Simulation summary

At the DFT-HSE06 level, HgK₂GeS₄ [I-42m, tetragonal] shows a theoretical VBM–CBM gap of 3.25 eV.
At the DFT-HSE06 level, LaBi3Te6 [R3m] shows a theoretical VBM–CBM gap of 1.19 eV.
At the r²SCAN+rVV10 level, aluminum monoxycarbide (Al₂CO) [P6₃mc, hexagonal] shows a theoretical VBM–CBM gap of 1.91 eV.
At the DFT-r2SCAN level, GaPd₄₈P₁₅ [Cm, monoclinic] shows a theoretical VBM–CBM gap of 0.00 eV.
At the DFT-HSE06 level, lanarkite (monobasic lead sulfate) shows a theoretical VBM–CBM gap of 4.30 eV.
At the DFT-HSE06 level, Ga₇Fe₈CoTe₈O₄₈ [P312, trigonal] shows a theoretical VBM–CBM gap of 3.35 eV.
At the r²SCANh level, Al₈In₇Cu₁₆YSe₁₆S₁₆ [P1, triclinic] shows a theoretical VBM–CBM gap of 1.73 eV.
Experiment gives HfSiO4 (amorphous) a band gap of 6.0 eV. According to an optimally tuned hybrid with spin-orbit coupling, HfSiO4 [I41/amd] has a theoretical VBM–CBM gap of 8.51 eV.